bare W(110), surface W atom (bonded to 10 W, and to Nb and Cl of the adsorbate; level with the adsorbate-free surface's top heavy atom; one of 4 alike) beside reacted NbCl5 (split into Cl2Nb (on W) and 3 × Cl (on W)), coverage 0.88 per nm²
functional: r2SCAN ΔSCF on r2SCAN+rVV10 geometries
remark: its lab check passed, but had no case like this; other products may be lower
W 4f7/2 core-level binding energy (CLBE, Fermi-level reference, aligned to one measured peak): 31.19 eV
W 4f7/2 core-level shift with respect to the substrate line: -0.20 eV
W 4f7/2 CLS in the initial-state approximation, relative to the substrate peak: -0.12 eV
final-state component of the W 4f7/2 CLS (referenced to the substrate line): -0.08 eV